We ran PBEsol on K4BrCl3 in Imm2 and found that its bulk modulus B0 is 13 GPa.